{"formula": "Ac3Ta2O2N5", "sg": "I4/mmm", "xc": "DFT-r2SCAN", "DOS effective mass m_d* of the conduction band [m₀]": 0.63, "N_c at 300 K [cm^-3]": 1.3e+19, "splitting between the lowest and second-lowest conduction bands [eV]": 0.13, "hole effective mass m_h* [m₀]": 1.1, "hole DOS mass m_dh [m₀]": 2.9, "effective valence band density of states (300 K) [cm^-3]": 1.2e+20}
{"formula": "HoNiSb", "sg": "F-43m", "xc": "DFT-r2SCAN", "DOS effective mass m_d* of the conduction band [m₀]": 2.8, "N_c at 300 K [cm^-3]": 1.1e+20, "splitting between the lowest and second-lowest conduction bands [eV]": 2.21, "hole effective mass m_h* [m₀]": 0.31, "hole DOS mass m_dh [m₀]": 0.99, "effective valence band density of states (300 K) [cm^-3]": 2.5e+19}
{"formula": "Cs4Re6Se13", "sg": "C2/c", "xc": "r2SCAN+rVV10", "DOS effective mass m_d* of the conduction band [m₀]": 2.1, "N_c at 300 K [cm^-3]": 7.6e+19, "splitting between the lowest and second-lowest conduction bands [eV]": 0.09, "hole effective mass m_h* [m₀]": 1.9, "hole DOS mass m_dh [m₀]": 2.1, "effective valence band density of states (300 K) [cm^-3]": 7.6e+19}
{"formula": "HgCdO2", "sg": "C2/m", "xc": "DFT-r2SCAN", "DOS effective mass m_d* of the conduction band [m₀]": 0.39, "N_c at 300 K [cm^-3]": 6.1e+18, "splitting between the lowest and second-lowest conduction bands [eV]": 3.97, "hole effective mass m_h* [m₀]": 1.3, "hole DOS mass m_dh [m₀]": 3.8, "effective valence band density of states (300 K) [cm^-3]": 1.9e+20}
{"formula": "La2O2(O2)", "sg": "C2/m", "xc": "DFT-r2SCAN", "DOS effective mass m_d* of the conduction band [m₀]": 2.9, "N_c at 300 K [cm^-3]": 1.3e+20, "splitting between the lowest and second-lowest conduction bands [eV]": 0.53, "hole effective mass m_h* [m₀]": 3.4, "hole DOS mass m_dh [m₀]": 5.8, "effective valence band density of states (300 K) [cm^-3]": 3.5e+20}
{"formula": "K2Na2ZnAs2", "sg": "R-3m", "xc": "r2SCAN+rVV10", "DOS effective mass m_d* of the conduction band [m₀]": 0.24, "N_c at 300 K [cm^-3]": 3e+18, "splitting between the lowest and second-lowest conduction bands [eV]": 2.16, "hole effective mass m_h* [m₀]": 3.4, "hole DOS mass m_dh [m₀]": 5.6, "effective valence band density of states (300 K) [cm^-3]": 3.4e+20}
{"formula": "RaGa2O4", "sg": "P6322", "xc": "DFT-r2SCAN", "DOS effective mass m_d* of the conduction band [m₀]": 0.34, "N_c at 300 K [cm^-3]": 5e+18, "splitting between the lowest and second-lowest conduction bands [eV]": 1.86, "hole effective mass m_h* [m₀]": 7.9, "hole DOS mass m_dh [m₀]": 12, "effective valence band density of states (300 K) [cm^-3]": 1.1e+21}
{"formula": "Sr2HoOsO6", "sg": "C2/m", "xc": "DFT-r2SCAN", "DOS effective mass m_d* of the conduction band [m₀]": 1.9, "N_c at 300 K [cm^-3]": 6.6e+19, "energy of the next same-spin conduction band above the lowest conduction band [eV]": 0.47, "hole effective mass m_h* [m₀]": 3.2, "hole DOS mass m_dh [m₀]": 5.1, "effective valence band density of states (300 K) [cm^-3]": 2.9e+20}
{"formula": "CaMg2N2 (calcium magnesium nitride)", "sg": "P-3m1", "xc": "DFT-r2SCAN", "DOS effective mass m_d* of the conduction band [m₀]": 0.26, "N_c at 300 K [cm^-3]": 3.3e+18, "splitting between the lowest and second-lowest conduction bands [eV]": 2.15, "hole effective mass m_h* [m₀]": 1.2, "hole DOS mass m_dh [m₀]": 1.7, "effective valence band density of states (300 K) [cm^-3]": 5.6e+19}
{"formula": "Cs2Pd(SO4)2", "sg": "P-1", "xc": "DFT-r2SCAN", "DOS effective mass m_d* of the conduction band [m₀]": 14, "N_c at 300 K [cm^-3]": 1.4e+21, "splitting between the lowest and second-lowest conduction bands [eV]": 3.48, "hole effective mass m_h* [m₀]": 10, "hole DOS mass m_dh [m₀]": 13, "effective valence band density of states (300 K) [cm^-3]": 1.2e+21}
{"formula": "CdMnGa4S8", "sg": "P-4", "xc": "DFT-r2SCAN", "DOS effective mass m_d* of the conduction band [m₀]": 0.42, "N_c at 300 K [cm^-3]": 6.9e+18, "energy of the next same-spin conduction band above the lowest conduction band [eV]": 0.32, "hole effective mass m_h* [m₀]": 6.8, "hole DOS mass m_dh [m₀]": 8.2, "effective valence band density of states (300 K) [cm^-3]": 5.9e+20}
{"formula": "Cs2NpO4", "sg": "I4/mmm", "xc": "DFT-r2SCAN", "DOS effective mass m_d* of the conduction band [m₀]": 6.6, "N_c at 300 K [cm^-3]": 4.3e+20, "energy of the next same-spin conduction band above the lowest conduction band [eV]": 0.00, "hole DOS mass m_dh [m₀]": 41, "effective valence band density of states (300 K) [cm^-3]": 6.7e+21, "spacing between the uppermost valence band and the next one of like spin [eV]": 0.31}